intermetallic RuCu6Pd2 [Immm] / GAM (remark: doubtful: it includes the strain energy of another functional's geometry) / ΔH_f 0.08 eV per atom
intermetallic NbCu7 [Fm-3m] / OFR2 (remark: doubtful: a missing or small moment may come from starting with too little spin, or none) / net magnetization 0.00 μB per atom
zirconium titanium boride (Zr2Ti2B3) [C2/m] / r2SCAN / D(E) averaged from about 0.2 eV below to about 0.2 eV above E_F 0.819 states/eV per atom
InGa2Se3 [C2/m] / rev-vdW-DF2 / electron effective mass m* 0.18 m0